Calculated properties

| Compound | Method | Result |
|---|---|---|
| Zn0.1875Mg0.8125S/GaP on Al0.875Ga0.125P(110) | HSE06 with spin–orbit coupling | Ev(Zn0.1875Mg0.8125S) - Ev(GaP) -1.813 eV; calculated bandgap of Zn0.1875Mg0.8125S 4.197 eV; calculated bandgap of GaP 2.204 eV |
| I4/mmm SnF4(001) on Pn-3m SiC2N4(100) | r²SCAN+rVV10 with HSE06 band edges | Ev(SnF4) - Ev(SiC2N4) -3.51 eV; Ec(SnF4) - Ec(SiC2N4) -3.53 eV |
| P63/mmc CaIn2P2(0001) on P-3m1 SrMg2As2(0001) | r²SCAN+rVV10 | interfacial work of separation 1.10 J/m2; shortest nearest-neighbour distance across the interface 2.76 Å; interface dipole potential 1.19 eV |
| AlSb(110)/MoO3(100) heterojunction | r²SCAN+rVV10 with HSE06 band edges | Ev(AlSb) - Ev(MoO3) 2.14 eV; Ec(AlSb) - Ec(MoO3) 0.49 eV |